Simulation summary

| Formula | Symmetry | System | Functional | Remark | Result |
|---|---|---|---|---|---|
| amorphous Al₂O₃ with 7.2 OH/nm² | - | W(CO)6 adsorbed on a full inhibitor layer of aniline (bound by aniline + OH* → C6H6N* + H2O; 4.5 per nm²), less one molecule per cell,, in-plane cell area 1.11 nm², pressure of the gas 10 Pa | transition-state theory on HSE06-D3(BJ)//r2SCAN+rVV10 | not checked against measurements; one patch of a glass that a learned potential made; the slab has a lower form; with estimated vibrations | base-10 logarithm of the equilibrium fractional coverage of the intact adsorbate at 250 °C, without reactions -7.8 |
| bare TiN(100) | - | inhibitor layer of butyl(dimethylamino)dimethylsilane (bound by SiMe2(nBu)(NMe2) → SiC8H20N* + ½ H2), 1.78 nm² cell | r2SCAN+rVV10 | this method missed its lab check on layers' densities and losses; this layer may not form | reaction energy per added molecule from 0 to 0.6 per nm² -1.32 eV; reaction energy per added molecule from 0.6 to 1.1 per nm² -1.44 eV; reaction energy per added molecule from 1.1 to 1.7 per nm² -0.92 eV; reaction energy per added molecule from 1.7 to 2.2 per nm² -0.70 eV |
| non-crystalline Ru₈₀C₂₀ | - | quenched from the melt, no thermal motion | PBEsol + Kubo-Greenwood | the same calculation in r2SCAN missed its lab check on glasses; not fully relaxed; a learned potential made the glass | ρ(T → 0) 96.8 μΩ-cm |
| cubic RuAl | No. 221 | step along [010] on the Al-terminated (100) surface, unreconstructed, one layer high, from the vicinal (201) surface with terraces 6.0 Å wide, second lowest-energy edge termination in PBEsol at midway chemical potentials, whose least coordinated atom is Al with 8 neighbours, with 0.5 fewer Al atoms per period than the crystal and its terraces would have | LDA on rescaled PBEsol geometries | the same calculation in r2SCAN+rVV10 missed its lab check | step formation energy per period at chemical potentials midway between the elemental limits 1225 meV; step energy per unit length at chemical potentials midway between the pure-element limits 413.5 meV/Å; formation energy per step period at the chemical potential of elemental ruthenium 910 meV; formation energy per step period at the chemical potential of elemental aluminum 1539 meV |
| beta-YF₃ | - | Y-site Ge, under the most favourable growth conditions for the dopant, Δμ_Ge = 0 eV and Δμ_Y = -7.87 eV relative to the elemental phases | r2SCAN with HSE06 band edges | an unsure finite-size correction; not checked against measurements | formation energy in the -3 charge state with the Fermi level at the valence band maximum 24.65 eV |
| Ag | Fm-3m | free-standing 2.37 nm thick (111) film, 10 atomic layers | PBEsol on rescaled r2SCAN geometries | - | N(EF) 0.277 states/(eV atom) |
| the gas-phase oxidative addition Pt(PF3)3 + Si2H6 → Pt(SiH3)2(PF3)3 | - | - | r2SCAN-D4//ωB97X-D3(BJ) | the same calculation in ωB97M-V missed its lab check on activation energies | H(TS) − H(separated reactants) at 298 K on the singlet (S = 0) surface 11.8 kJ/mol |
| aqueous reaction of NH₃ with Si(NH₂)₃–N(SiH₃)₂ (a molecular model of silicon nitride) to cleave the Si–N linkage | - | plus 3 explicit H2O, etchant conc. 1 M, proceeding associatively on a path other than the lowest found | LC-ωPBE-D3(BJ)/SMD//B3LYP-D4 | this method missed its lab check; ωB97M-V's Si-N barriers are far below those from measured etch rates | Gibbs free energy of activation ΔG‡ at 25 °C for the greatest climb from the reactants or any previously reached minimum 128.5 kJ/mol |
| dissociative electron attachment to gas-phase LaCl₂I yielding LaCl₂⁻ + I | - | - | B2GP-PLYP-D3(BJ)//ωB97X-D3(BJ) | not checked against measurements; includes a large, rough spin-orbit shift | thermochemical onset at 0 K 2.65 eV |
| tellurium adatom on a free-standing trigonal-prismatic (2H) MoTe₂ monolayer | - | - | r2SCAN+rVV10 | such values missed their lab check | transition level ε(0/1-) measured from the VBM 1.38 eV; transition level ε(0/1-) measured down from the CBM -0.20 eV; (0/-1) charge transition level relative to the vacuum level -3.70 eV |
| bare Si(100), with buckled dimers (p(2×2)) versus amorphous Si2N2O with 1.7 NH2, 3.4 OH and 3.4 NH per nm² | - | initial uptake of AsH3 with no inhibitor, P_prec = 10 Pa | transition-state theory on HSE06-D3(BJ)//r2SCAN+rVV10 (no better than guessing on published processes) | r2SCAN+rVV10 missed its lab check on sticking probabilities; first steps on ideal surfaces, not a film's selectivity; one patch of a glass that a learned potential made; the slab has a lower form; this approach missed its lab check on selectivity | number of orders of magnitude by which the uptake rate on bare Si exceeds that on Si₂N₂O at 400 °C 15.4 |
| amorphous In-Ga-Zn-O (In:Ga:Zn = 2:3:1) | - | O atom (bonded to 1 In, 1 Ga and 1 Zn; 2.93 Å from the defect) at interstitial H (charge +1; as a hydroxyl; nearest metals Ga at 2.4 Å, In at 2.6 Å, In at 2.9 Å, Zn at 3.0 Å and Ga at 3.1 Å) | r2SCAN meta-GGA | not checked against measurements; a learned potential made the glass; includes a lasting rearrangement of the glass; without the cell's charged background, about 0.2 eV higher per unit of positive charge; with the core hole its sign may differ | initial-state O 1s core-level shift (CLS) from the mean O binding energy in the defect-free film 0.20 eV; O 1s binding energy shift without final-state effects, relative to the same atom in the absence of the defect 0.06 eV |
| a 3-layer stack of BN in Ab Ba Ab stacking | - | sites lettered from the bottom, anions in capitals | rev-vdW-DF2 with spin-orbit coupling | not checked against measurements | valence band maximum with respect to the top-side vacuum level, at 0.93 of the Γ→K distance -6.025 eV; VBM weight on layer 1 from the bottom 28 %; VBM weight on layer 2 from the bottom 44 %; VBM weight on layer 3 from the bottom 28 %; EC(M) − E_vac,top -1.718 eV; layer 1 contribution to the CBM (layers counted from the bottom) 23 % |
| transition state for the gas-phase abstraction reaction MoOCl₃ + CH₃ → MoOCl₂ + CH₃Cl | - | on the triplet surface | ωB97X-D3(BJ) | - | distance between the Mo and Cl atoms of the bond being broken 2.26 angstrom; Mayer bond order for the Mo-Cl bond being cleaved 0.96; bond-forming C···Cl distance 2.40 angstrom; Mayer bond order (MBO) of the C–Cl bond being formed 0.28 |
| gas-phase dissociation SnMeF2⁺ → SnMeF⁺ + F | - | - | ωB97M-V//ωB97X-D3(BJ) | not checked against measurements | dissociation energy D_0 3.89 eV |
| single-layer SnS₂ stacked on single-layer GaSe in the parallel AbbA BcA arrangement | - | stacking written from the bottom layer up, anion sites capitalized, lattice mismatch fully accommodated by strain | DFT-LDA | not checked against measurements | interlayer gap Δz between the interfacial atomic planes 2.927 angstrom; potential step (top vacuum minus bottom vacuum) -170.6 mV; interlayer shear phonon frequency with the layers treated as rigid 18.5 cm-1; interlayer breathing mode of rigid layers 30.7 cm-1 |
| Langmuir–Hinshelwood reaction between MoNCl₂* and H* giving MoNCl* and HCl* on Mo/N-terminated beta-Mo₂N(001) | - | - | optB88-vdW//rev-vdW-DF2 | the same calculation in rev-vdW-DF2 missed its lab check; probably too high; no saddle, and the path may rise further | energy barrier of the proposed pathway from the isolated adsorbed reactants 2.41 eV |
| GaP | - | Ga-site Si, charge +1, atom: Ga with 4 P at 2.35 to 2.40 Å, 3.9 Å from the defect | HSE06 ΔSCF on r2SCAN geometries | such values missed their lab check, which had only other elements | Ga 2p binding energy shift with respect to the pristine bulk 0.35 eV |
| W solute at the fcc Rh Σ5 (001) twist grain boundary | - | solute on the most highly compressed Rh site, 0.72 nm² of boundary per solute atom | r2SCAN meta-GGA | this method missed its lab check | E_seg relative to a substitutional site in bulk Rh (negative if bound) 0.07 eV |
| amorphous In-Ga-Zn-O (In:Ga:Zn = 1:1:2) | - | O atom (of a hydroxyl; neighbours Ga at 1.88 Å (which has 4 O), Zn at 1.99 Å (3 O); H at 0.983 Å; 0.98 Å from the defect) at an O vacancy holding two H (charge +2; as one H on metal and a hydroxyl; the missing O was bonded to 2 In and 2 Zn; nearest metals Zn at 1.8 Å, In at 2.1 Å, In at 2.4 Å, Zn at 3.0 Å and Ga at 3.4 Å) | r2SCAN meta-GGA | not checked against measurements; a learned potential made the glass; without the cell's charged background, about 0.2 eV higher per unit of positive charge; with the core hole its sign may differ | initial-state O 1s core-level shift (CLS) from the mean O binding energy in the defect-free film 0.70 eV; O 1s binding energy shift without final-state effects, relative to the same atom in the absence of the defect 1.36 eV |
| H/Ge(110) | - | reaction SiH3(g) + H* → SiH4(g) (abstraction by a radical) at a surface Ge atom, periodic surface cell, 1.36 nm² | HSE06-D3(BJ)//r2SCAN+rVV10 | r2SCAN+rVV10 missed its lab check on barriers; no saddle was found; the barrier from the intact adsorbed state is unknown | overall energy barrier including desorption (largest rise from any state to a later one) 0.22 eV |
| process ZrS₂(g) + e⁻ → ZrS(g) + S⁺(g) + 2e⁻ | - | - | B2GP-PLYP-D3(BJ)//ωB97X-D3(BJ) | not checked against measurements; a ground state's spin is unsure | thermochemical onset at 0 K 15.44 eV |
| hexagonal La₂O₃ | - | native O interstitial, charge +1, spin 1/2, about Ci symmetry, nucleus: La with 7 O at 2.37 to 2.75 Å, 4.11 Å from the atom with the most spin, mean of 2 alike | DD-PBE0 on HSE06 geometries | this charge is never the stable one; the isotropic part lacks core polarization | isotropic hyperfine constant a_iso of ¹³⁹La 1.23 MHz; anisotropic ¹³⁹La hyperfine coupling constant b (A∥ = a + 2b) 0.49 MHz |
| hydroxylated (-111) face of monoclinic-phase HfO₂ bearing 2.3 terminal and 2.3 bridging OH groups per square nanometer | - | Cl atom (in Cl4Ta; bonded to Ta, and to Hf of the surface; Cl-Ta 2.49 Å, Cl-surface Hf 2.59 Å) of the adsorbed product of the step O-H* + TaCl5 → O-TaCl4* + HCl, adsorbed at an areal density of 0.76/nm² | r2SCAN on r2SCAN+rVV10 geometries | the product may have lower forms | ground-state partial charge on Cl from Bader analysis -0.61 e; Cl Bader charge (core-hole state, incl. hole charge) 0.04 e; gain in QTAIM electron population of the adsorbate due to the core hole (exaggerates the charge transfer) 0.22 |